Computed values

1. AlInBN3 in P3m1: rev-vdW-DF2 volume 10.3 Å³ per atom
2. ScInN2 in Cm, -2.4% uniaxial strain along [100]: PET-OMAD-S (machine-learned potential) energy relative to the unstrained cell 5.229 meV/atom, uniaxial stress, positive in tension -6.056 GPa